First-principles data

r²SCAN + spin-orbit coupling run on Ca3Al2N4 (C2/c), holes finished: Seebeck coefficient at 600 K and a carrier concentration of 1e+18 cm⁻³ = 675 μV/K, Seebeck coefficient at 600 K and a carrier concentration of 1e+19 cm⁻³ = 477 μV/K, Seebeck coefficient at 600 K and a carrier concentration of 1e+20 cm⁻³ = 284 μV/K, Seebeck coefficient at 600 K and a carrier concentration of 1e+21 cm⁻³ = 119 μV/K
r2SCAN run on Al4CoSc2Ge2 (I4/mmm) finished: electron-phonon interaction constant λel-ph = 0.18, Σλ_ν/λ for the three lowest phonon branches (ν = 1–3) = 17 %, superconducting Tc = 0.00 K, superconducting critical temperature Tc (anisotropic calculation) = 0.00 K, renormalized Sommerfeld coefficient γ0(1 + λep) = 5.5 mJ/(K² mol of formula units), N(EF) for both spins = 0.22 per eV per atom
r2SCAN run on Co4Nb4Si7 (I4/mmm) finished: rms vibrational amplitude of niobium in the c direction at 298 K = 0.056 Å, square root of the mean-square displacement (MSD) of Nb along an axis normal to c at 298 K = 0.054 Å, rms vibrational amplitude of cobalt in the c direction at 298 K = 0.051 Å, square root of the mean-square displacement (MSD) of Co along an axis normal to c at 298 K = 0.062 Å, rms vibrational amplitude of silicon in the c direction at 298 K = 0.070 Å, square root of the mean-square displacement (MSD) of Si along an axis normal to c at 298 K = 0.060 Å
HSE06 + spin-orbit coupling run on chalcopyrite Ga2AsP, hole carriers finished: peak thermoelectric power factor per relaxation time at room temperature = 10 ×10¹⁰ W/(m K² s), peak thermoelectric power factor per relaxation time at 600 K = 34 ×10¹⁰ W/(m K² s), peak thermoelectric power factor per relaxation time at 900 K = 67 ×10¹⁰ W/(m K² s)
HSE06 + spin-orbit coupling run on Zn4CdTe4Se (Imm2), conduction electrons finished: Seebeck coefficient at room temperature and a carrier concentration of 1e+18 cm⁻³ = -225 μV/K, Seebeck coefficient at room temperature and a carrier concentration of 1e+19 cm⁻³ = -77 μV/K, Seebeck coefficient at room temperature and a carrier concentration of 1e+20 cm⁻³ = -23 μV/K
r²SCAN+rVV10 run on 2H-SnS2 (P-3m1) finished: average linear coefficient of thermal expansion (CTE) at 100 K = 7.2 ppm/K, average linear coefficient of thermal expansion (CTE) at 200 K = 10.2 ppm/K, average linear coefficient of thermal expansion (CTE) at room temperature = 11.1 ppm/K, average linear coefficient of thermal expansion (CTE) at 400 K = 11.5 ppm/K, average linear coefficient of thermal expansion (CTE) at 500 K = 11.7 ppm/K, average linear coefficient of thermal expansion (CTE) at 700 K = 11.8 ppm/K
r²SCAN+U and HSE06 run on FeLaF6 (Fm-3m) (remark: has imaginary modes) finished: high-frequency relative permittivity = 2.05, lattice contribution to the static dielectric constant = 5.19, RI = 1.43, optical birefringence = 0.000, reflectance in the transparent region below the gap = 0.031, clamped-ion polarisability = 9.63 Å³ per formula unit
r2SCAN run on Sr4LiSi4N8F (P4nc), at T = 600 K finished: frequency below which phonons contribute 50% of κL in 100 nm grains = 82 cm⁻¹, frequency below which phonons contribute 90% of κL in 100 nm grains = 451 cm⁻¹